Calculations on Al₂Ta (Cmcm) with r2SCAN meta-GGA (remark: doubtful) yield a direction-averaged Drude plasma frequency of 4.448 eV and a ρ × λ (directional average) of 17.34 10⁻¹⁶ Ω m².
With r2SCAN+D3(BJ), we obtain for Al₄CuAg (P3m1) a direction-averaged Drude plasma frequency of 8.136 eV, an in-plane Drude plasma frequency of 7.973 eV, a ħω_p,c of 8.454 eV, a ρ × λ (directional average) of 8.993 10⁻¹⁶ Ω m², a basal-plane ρλ of 9.104 10⁻¹⁶ Ω m² and a ρλ along the c-axis of 8.780 10⁻¹⁶ Ω m².
Calculations on AgPt₂Sc (P4/mmm) with GGA-PBEsol yield a direction-averaged Drude plasma frequency of 4.069 eV, an in-plane Drude plasma frequency of 4.209 eV, a ħω_p,c of 3.773 eV, a ρ × λ (directional average) of 16.88 10⁻¹⁶ Ω m², a basal-plane ρλ of 16.88 10⁻¹⁶ Ω m² and a ρλ along the c-axis of 16.90 10⁻¹⁶ Ω m².
Calculations on AlZnLa (C2/m) with GGA-PBEsol (remark: doubtful) yield a direction-averaged Drude plasma frequency of 3.430 eV.
Calculations on ScHfMo4 (F-43m) with GGA-PBEsol yield a direction-averaged Drude plasma frequency of 5.130 eV, a ρ × λ (directional average) of 9.906 10⁻¹⁶ Ω m², a Poisson's ratio (Hill) of 0.348, a polycrystalline longitudinal sound velocity of 5.391 km s⁻¹, a v_t (polycrystal) of 2.603 km s⁻¹ and an elastic Debye temperature θ_D of 335.1 K.
Calculations on Ru2Rh (C2/c) with r2SCAN meta-GGA (remark: doubtful) yield a direction-averaged Drude plasma frequency of 6.333 eV.
With r2SCAN meta-GGA, we obtain for NiHfSi₄ (R3̄m) (using the TiNiSi₄ cell parameters) a direction-averaged Drude plasma frequency of 3.526 eV, a ρ × λ (directional average) of 22.69 10⁻¹⁶ Ω m² and a basal-plane ρλ of 26.10 10⁻¹⁶ Ω m².
With r2SCAN meta-GGA, we obtain for Mg2LaAg (F-43m) (remark: doubtful) a direction-averaged Drude plasma frequency of 2.390 eV.
With r2SCAN meta-GGA, we obtain for HfZr2Cu (P4/mmm) (on the lattice of HfZr2Ag) (remark: doubtful) a direction-averaged Drude plasma frequency of 2.793 eV, an in-plane Drude plasma frequency of 2.942 eV, a ħω_p,c of 2.471 eV and a ρλ along the c-axis of 36.01 10⁻¹⁶ Ω m².
With GGA-PBEsol, we obtain for InPdAu₂Sb (P3m1) a direction-averaged Drude plasma frequency of 5.779 eV, an in-plane Drude plasma frequency of 6.189 eV, a ħω_p,c of 4.856 eV, a ρ × λ (directional average) of 12.58 10⁻¹⁶ Ω m², a basal-plane ρλ of 11.51 10⁻¹⁶ Ω m² and a ρλ along the c-axis of 15.45 10⁻¹⁶ Ω m².
With GGA-PBEsol, we obtain for In₃NAsSb (P3m1) (uniaxial strain ∥ [11̄00]: -0.5%) (remark: doubtful) a direction-averaged Drude plasma frequency of 2.146 eV.
With GGA-PBEsol, we obtain for HfSe (P6₃/mmc) a direction-averaged Drude plasma frequency of 3.544 eV, an in-plane Drude plasma frequency of 3.502 eV, a ħω_p,c of 3.626 eV, a ρ × λ (directional average) of 24.82 10⁻¹⁶ Ω m², a basal-plane ρλ of 23.69 10⁻¹⁶ Ω m² and a ρλ along the c-axis of 27.44 10⁻¹⁶ Ω m².